We ran r2SCAN+rVV10 on Cs₂KBP₂ [C2/m, No. 12] and found that its energy above hull (E_hull) is 14 meV/atom, its atomization energy per atom is 3.21 eV per atom and its ρ is 3.02 g/cm³.